wurtzite GaN (P6_3mc), B replacing Ga next to Fe replacing Ga, charge 0, C1 symmetry, local vibrational mode: the 5th highest of 7, in a phonon gap by r2SCAN → angle of the motion from the c axis (for the defect's B) 87 degrees